Calculated properties

Crystal; Symmetry; Functional; R at λ = 450 nm [%]; R at λ = 550 nm [%]; R at λ = 633 nm [%]; R at λ = 650 nm [%]
ordered Hf₀.₅Zr₀.₅Pd; P4/mmm; r2SCAN meta-GGA; 23; 68; 70; 70
Sr₂FeMoO₆; C2/m; r2SCAN+U; 19; 14; 10; 10
Al₂Ti₅N₃; R-3m; r2SCAN meta-GGA; 54; 51; 55; 55
face-centered cubic Nd; -; r2SCAN meta-GGA; 59; 60; 64; 65
HfNi2Zn3; P6/mmm; r2SCAN meta-GGA; 48; 49; 53; 55
BaRh₂Sb; R-3m; r2SCAN+rVV10; 45; 44; 51; 53
Y3Zn4Si2; C2/m; r2SCAN meta-GGA; 44; 43; 51; 53
Sr₃O₂F; Cmcm; r2SCAN meta-GGA; 8; 12; 13; 16